Simulation summary

diamond cubic silicon [Fd-3m], (001) face, d_slab = 12.2 Å, hydrogen termination by HSE06@PBE -> conduction band minimum below the vacuum level 3.6 eV
Al2GaP2As [Imm2], (010) face, 11.7 Å thick film by PBEsol+D3(BJ) -> conduction band minimum below the vacuum level 4.4 eV